trirutile nickel tantalate(100) surface, film thickness 4.7 Å by HSE12s => electron affinity 4.53 eV